Bi2Fe3O7 (P21) was studied in HSE06, where its calculated E_gap equals 2.16 eV. Within HSE06, LiMnSiO4 (Pc) is found to have a maximum local moment m_max of 3.16 μB, a magnetic polarization J of 0.54 T and a lowest energy among non-FM spin configurations, referenced to FM of 2 meV per magnetic atom.